When zinc blende Al0.75Sc0.25N with C on 4.17% of the anion sites and O on 4.17% of the anion sites (fully relaxed, single Al36Sc12C2N44O2 SQS) is calculated with r²SCAN+rVV10, the effective coordination number of Al is 4.0, the average bond distance of Al to its bonded neighbors is 1.911 Å, the effective coordination number of Sc is 4.0, the average bond distance of Sc to its bonded neighbors is 2.065 Å, the effective coordination number of N is 3.9 and the average bond distance of N to its bonded neighbors is 1.935 Å.

We ran r²SCAN+rVV10 on Al/W-codoped ZrO2 in the antipolar Pbca phase, 6.25 cation% Al and 3.12 cation% W (fully relaxed, single Zr29Al2WO64 SQS) and found that its effective coordination number of Al is 5.3, its average bond distance of Al to its bonded neighbors is 1.960 Å, its effective coordination number of Zr is 6.8, its average bond distance of Zr to its bonded neighbors is 2.145 Å, its effective coordination number of W is 6.4 and its average bond distance of W to its bonded neighbors is 1.969 Å.

We ran r²SCAN+rVV10 on layered hexagonal phase of AlN containing magnesium at 8.33% and titanium at 8.33% of the cation sites, constrained to stay flat (pinned to the wurtzite polymorph's (0001) surface mesh, biaxial in-plane strain of -1%, cation disorder from a single Al40Mg4Ti4N48 SQS) and found that its effective coordination number of Al is 3.4, its average bond distance of Al to its bonded neighbors is 1.811 Å, its effective coordination number of Mg is 3.8, its average bond distance of Mg to its bonded neighbors is 1.940 Å, its effective coordination number of Ti is 3.9 and its average bond distance of Ti to its bonded neighbors is 1.879 Å.